Computed values

formula  space group  system  method  remark  result
trigonal MgZrSb$_2$  P-3m1  -  MS-B86bl  doubtful: it includes the strain energy of another functional's geometry  E$_{form}$ -0.5 eV atom⁻¹
A15 V$_3$Co  -  -  MACE-MPA-0 (machine-learned potential)  -  mean atomic volume 12 A^3/atom
tetragonal IrAu$_8$  I4/mmm  (110) facet, 18.2 Å film  r2SCAN+SOC  -  density of electronic states g(E) within roughly 0.2 eV on either side of the Fermi level 0.552 states/eV per atom
hexagonal La$_3$Pt$_2$NiIn$_3$  P-62m  (10-10) facet, 13.1 Å film  HISS  -  density of electronic states g(E) within roughly 0.2 eV on either side of the Fermi level 0.604 states/eV per atom